Simulation summary

Crystal  Symmetry  Case  Method  Result
LiAlI4  -  sheet  PET-OMAD-S (machine-learned potential)  mean in-plane stiffness (2D Young's modulus) 22.16 N/m
CdSnHg2Se4  Pmmm  -4.5% biaxial strain in the (001) plane  PBEsol  length of lattice vector a 3.881 Å; b lattice parameter 5.465 Å; cell length c 8.507 Å; mass per unit volume 8.727 g/cm³; ⟨dNN⟩ 2.732 Å; shortest Se–neighbor distance in the first coordination shell 2.732 Å